First-principles data

crystal; space group; case; functional; result
CuRh2Si; P4/mmm; -; PBEsol+SOC; "mean density of states in a window of roughly ±0.2 eV centred on E_F 0.409 states/eV per atom; mean magnitude of the group velocity on the Fermi surface 4.548 10⁵ m/s"
IrNb3Pt2; P4/mmm; -; WC; mean density of states in a window of roughly ±0.2 eV centred on E_F 0.675 states/eV per atom
Au2BiGe2Sb; Pm; uniaxially strained by +1% along [001], zero transverse strain; TM; mean density of states in a window of roughly ±0.2 eV centred on E_F 0.461 states/eV per atom
Mg5PdIn; P4/mmm; -; SG4; mean density of states in a window of roughly ±0.2 eV centred on E_F 0.335 states/eV per atom
MoNi2; Cmcm; -; WC; mean density of states in a window of roughly ±0.2 eV centred on E_F 0.566 states/eV per atom
Y2BiTe; R-3m; -; MS-PBEl; "mean density of states in a window of roughly ±0.2 eV centred on E_F 0.407 states/eV per atom; mean magnitude of the group velocity on the Fermi surface 6.624 10⁵ m/s"
S2Se4SnTi2; C2; -; r²SCAN+D3(BJ); mean density of states in a window of roughly ±0.2 eV centred on E_F 0.138 states/eV per atom
HfTa2W3; Amm2; -; DFT (PBEsol); "mean density of states in a window of roughly ±0.2 eV centred on E_F 0.874 states/eV per atom; G_H 81.30 GPa; Young's modulus (Voigt–Reuss–Hill average) 218.3 GPa; free-carrier plasma energy averaged over all directions 6.579 eV; bulk resistivity × MFP, directional mean 6.963 10⁻¹⁶ Ω m²; Poisson's ratio (Voigt–Reuss–Hill average) 0.342"
VW2; I4/mmm; shear strain of +1.5% between the [001] and [110] directions; r2SCAN meta-GGA; "mean density of states in a window of roughly ±0.2 eV centred on E_F 0.444 states/eV per atom; mean magnitude of the group velocity on the Fermi surface 6.816 10⁵ m/s; energy difference ΔE with respect to the unstrained lattice 0.825 meV per atom; shear stress 1.312 GPa"
SrMgIn2Zn2; P-3m1; on the lattice of SrMgAg2Zn2; HSE06 hybrid DFT; mean density of states in a window of roughly ±0.2 eV centred on E_F 0.293 states/eV per atom
EuMn2P2; P-3m1; -; r²SCAN+SOC; "mean density of states in a window of roughly ±0.2 eV centred on E_F 0.875 states/eV per atom; maximum atom-resolved spin moment 6.341 Bohr magnetons; maximum absolute local orbital moment 0.361 Bohr magnetons"
B8NbV; C2/m; pressure: 3 GPa; DFT (PBEsol); mean density of states in a window of roughly ±0.2 eV centred on E_F 0.302 states/eV per atom
Pd5Rh; P4/mmm; (100) biaxial strain, ε = -3%; r2SCAN meta-GGA; "mean density of states in a window of roughly ±0.2 eV centred on E_F 1.744 states/eV per atom; energy difference ΔE with respect to the unstrained lattice 21.58 meV per atom; direction-averaged in-plane stress σ_ip (positive for tension) -7.569 GPa"
Mo2RhCu; Pmmm; -; PBEsol+SOC; "mean density of states in a window of roughly ±0.2 eV centred on E_F 0.671 states/eV per atom; mean magnitude of the group velocity on the Fermi surface 4.479 10⁵ m/s"
Al2Cu3; I4/mmm; -; r2SCAN meta-GGA; "mean density of states in a window of roughly ±0.2 eV centred on E_F 0.220 states/eV per atom; free-carrier plasma energy averaged over all directions 7.328 eV; ω_p (basal plane) 7.529 eV; c-axis Drude plasma frequency 6.908 eV; bulk resistivity × MFP, directional mean 10.31 10⁻¹⁶ Ω m²; bulk resistivity × MFP, basal plane 9.720 10⁻¹⁶ Ω m²"
CrGe2; I4/mmm; constrained to the CrSi2 lattice; DFT (PBEsol); "mean density of states in a window of roughly ±0.2 eV centred on E_F 0.172 states/eV per atom; mean magnitude of the group velocity on the Fermi surface 2.734 10⁵ m/s"